Within r2SCAN meta-GGA, Zr4NbN5 (R-3m) is found to have an a of 3.221 Å and a unit cell dimension c of 39.31 Å.
Within r2SCAN meta-GGA, Sb substituting for Te in Zn3S2Te (P63mc) (1 in 6) is found to have an a of 3.961 Å, a unit cell dimension c of 19.72 Å, an avg. dopant–NN distance (4 neighbors) of 2.544 Å and a change in average atomic volume of -0.390 %.
A sodium substitutional on calcium (14-fold site) in Ca5As3 (P63/mcm) (site fraction 1/20) was studied in r2SCAN meta-GGA, where its a equals 8.548 Å, its unit cell dimension c equals 6.692 Å, its avg. dopant–NN distance (14 neighbors) equals 3.342 Å and its change in average atomic volume equals -0.478 %.
A cesium substitutional on rubidium in RbKAgP (Amm2) (site fraction 1/8) was studied in r2SCAN meta-GGA, where its a equals 6.035 Å, its unit-cell edge length b equals 10.15 Å, its unit cell dimension c equals 7.850 Å, its avg. dopant–NN distance (15 neighbors) equals 3.770 Å and its change in average atomic volume equals 0.936 %.
A lead substitutional on platinum in 1T-platinum diselenide (site fraction 1/9) was studied in r2SCAN+D3(BJ), where its a equals 3.736 Å, its unit cell dimension c equals 5.646 Å, its avg. dopant–NN distance (6 neighbors) equals 2.752 Å and its change in average atomic volume equals 8.155 %.
Mg2HfIn (P4/mmm) was studied in r2SCAN meta-GGA, where its a equals 4.326 Å and its unit cell dimension c equals 4.492 Å.
Within r2SCAN meta-GGA, Sn substituting for Sb (site 2 of 4) in GaAl7As4Sb4 (R3m) (1 in 12) is found to have an a of 4.177 Å, a unit cell dimension c of 82.64 Å, an avg. dopant–NN distance (4 neighbors) of 2.610 Å and a change in average atomic volume of -0.017 %.
Hf2ScPdCu2Zn3 (Amm2) was studied in DFT (PBEsol) (remark: doubtful), where its a equals 3.318 Å, its unit-cell edge length b equals 12.19 Å, its unit cell dimension c equals 7.053 Å and its average distance between Hf and its 13 nearest neighbours equals 2.915 Å.
Within HSE06 hybrid DFT, Cs4AuBr3 (Cmmm) is found to have an a of 10.44 Å, a unit-cell edge length b of 14.75 Å and a unit cell dimension c of 5.211 Å.
RuNi (P3m1) was studied in DFT (PBEsol), where its a equals 2.624 Å, its unit cell dimension c equals 16.18 Å, its volumetric mass density equals 11.00 g/cm^3, its avg. NN distance r_NN equals 2.510 Å and its minimum distance between any two atoms equals 2.458 Å.
Within r2SCAN meta-GGA, a magnesium substitutional on gallium in D03 Fe3Ga (Fm-3m) (site fraction 1/8) is found to have an a of 5.814 Å, an avg. dopant–NN distance (8 neighbors) of 2.543 Å and a change in average atomic volume of 0.997 %.
An indium substitutional on iron (site 1 of 2) in Rb4K2Fe2O5 (Cm) (site fraction 1/4) was studied in r2SCAN meta-GGA, where its a equals 7.131 Å, its unit-cell edge length b equals 11.49 Å, its unit cell dimension c equals 6.996 Å, its avg. dopant–NN distance (3 neighbors) equals 2.117 Å and its change in average atomic volume equals 2.197 %.
Within DFT (PBEsol), a tin substitutional on nickel (site 1 of 2) in BaNi4O8 (R-3m) (site fraction 1/8) is found to have an a of 5.760 Å, a unit cell dimension c of 18.68 Å, an avg. dopant–NN distance (6 neighbors) of 2.044 Å and a change in average atomic volume of 4.544 %.
A rhenium substitutional on niobium in D022 NbPd3 (I4/mmm) (site fraction 1/9) was studied in r2SCAN meta-GGA, where its a equals 3.893 Å, its unit cell dimension c equals 8.016 Å, its avg. dopant–NN distance (12 neighbors) equals 2.760 Å and its change in average atomic volume equals -0.528 %.
Within r2SCAN meta-GGA, InGa3P2As2 (Amm2) is found to have an a of 4.013 Å, a unit-cell edge length b of 8.009 Å and a unit cell dimension c of 11.37 Å.
A selenium substitutional on silicon in β-silicon nitride (P63/m) (site fraction 1/12) was studied in r2SCAN meta-GGA, where its a equals 7.575 Å, its unit cell dimension c equals 2.951 Å, its avg. dopant–NN distance (4 neighbors) equals 1.961 Å and its change in average atomic volume equals 2.654 %.